Calculated properties

r²SCAN+rVV10 run on lone Cu ad-atom on Ta(110) finished: d_min(adatom–Ta) at the saddle point of the lowest-energy hopping path = 2.51 Å, saddle-point height over the outermost atom of the clean surface, lowest-energy hopping path = 1.98 Å, Bader partial charge at the lowest-barrier hop's transition state = -0.42 e, absolute value of the Hirshfeld-projected spin moment on the adatom, easiest-hop TS = 0.00 Bohr magnetons